{"compound": "reaction HI* → H* + I* on Al-terminated θ-CuAl2(001) precovered with 6.8 I per nm²", "system": "1.46 nm² cell", "method": "harmonic transition-state theory on RPBE//rev-vdW-DF2", "remark": "the surface itself rearranges; the barrier may be too low, as DFT didn't follow the whole path", "log10 of the forward rate constant in s⁻¹ at 200 °C": 0.7, "log10 of the forward rate constant in s⁻¹ at 300 °C": 2.7, "log10 of the forward rate constant in s⁻¹ at 400 °C": 4.1, "common logarithm of the rate constant of the back reaction in s⁻¹ per site, at 300 °C and unit coverages": 7.8, "log10(sr) at 300 °C, with sr the reactive sticking coefficient without blocking by the layer": -12.8}